Crystal & Case & Method & Remark & Barrier height from the separately adsorbed reactants [eV] \\
\hline
reaction Ir(C2H4)2(Cp)* + O* → Ir(cyclo[CCHCHCHCH])(C2H4)2* + OH* on Ir(111) precovered with 7.4 O per nm² & lateral cell area: 1.61 nm² & rev-vdW-DF2 & this method missed its lab check on clean surfaces' barriers & 0.82 \\
the reaction Ru(PhEt)(chd)* + O* → Ru(chd)* + cyclo[C(CH2CH3)CH(O)CHCHCHCH]* on Ru(10-15) precovered with 5.9 O per nm² & 1.69 nm² cell, PhEt: ethylbenzene, chd: 1,3-cyclohexadiene & r2SCAN+rVV10//rev-vdW-DF2 & the same calculation in rev-vdW-DF2 missed its lab check on clean surfaces' barriers; a bond is so stretched that an adsorbate may be little more than its pieces; the layer rearranges into a higher form than its reference, and a lower one may exist; the search may have missed a lower arrangement of the layer; the barrier may be too low, as DFT didn't follow the whole path; only an estimate, as no saddle converged & 1.46 \\
the reaction Rh(C2H4)2(Cp)* + H* → Rh(C2H4)2* + CpH* on Rh(100) & - & rev-vdW-DF2 & this method missed its lab check; an adsorbate's ring lies on the surface, and has nearly left its metal; the path may rise further; the barrier may be far too high, as the path may not begin at the reactant's lowest pose; only an estimate, as no saddle converged & 0.98 \\
the reaction Mo(PhEt)2* + O* → Mo(PhEt)* + cyclo[C(CH2CH3)(O)CHCHCHCHCH]* on Mo(321) precovered with 7.8 O per nm² & 1.67 nm² cell, PhEt: ethylbenzene & rev-vdW-DF2 & this method missed its lab check on clean surfaces' barriers; a pose with a barely broken bond is lower; an adsorbate's ring lies on the surface, and has nearly left its metal; an adsorbed state may be short-lived; the layer rearranges into a higher form than its reference, and a lower one may exist; the barrier may be far too high, as the path may not begin at the reactant's lowest pose; the path may rise further; the barrier may be too low, as DFT didn't follow the whole path; a lower path may have been missed; only an estimate, as no saddle converged & 4.35 \\